First-principles data

Calculations on Mn4La8O17 (C2, no. 5) with PBE+U yield a net spin moment of 0.6 μB per atom. With DFT (r2SCAN), we obtain for Nb2Mn2BaO9 (Cmc21, no. 36) a net spin moment of 0.6 μB per atom. With DFT (r2SCAN), we obtain for CsCl-type iron monoaluminide ((001) biaxial strain, ε = +2%) a net spin moment of 1.0 μB per atom. With AM05, we obtain for GeNi2O4 (Fd-3m) a net spin moment of 0.6 μB per atom. Calculations on Pd3Pt3CoMn (P-4m2, no. 115) (-1.2% [001] uniaxial strain) with DFT (PBEsol) yield a net spin moment of 0.9 μB per atom. With DFT (PBEsol), we obtain for Co2Pt2GaGe (P-6m2) a net spin moment of 0.4 μB per atom. Calculations on Ni5Pd3 (Pm, no. 6) with DFT (LDA) yield a net spin moment of 0.5 μB per atom. With DFT (PBEsol), we obtain for FeTaSb (F-43m, no. 216) (keeping the VFeSb lattice) a net spin moment of 0.0 μB per atom. With DFT (PBEsol), we obtain for manganese orthotellurate (Mn3TeO6) (R-3, no. 148) (+0.5% [11-20] uniaxial strain) a net spin moment of 1.5 μB per atom. Calculations on Ag2MnLa (P4/mmm, no. 123) with LDA (VWN) yield a net spin moment of 1.0 μB per atom. With DFT (PBE), we obtain for RuTiBa2O6 (P4/mmm, no. 123) (pressurized to 2 GPa) (remark: doubtful) a net spin moment of 0.1 μB per atom. Calculations on LaNi3B4O12 (R32) with HSEsol yield a net spin moment of 0.1 μB per atom.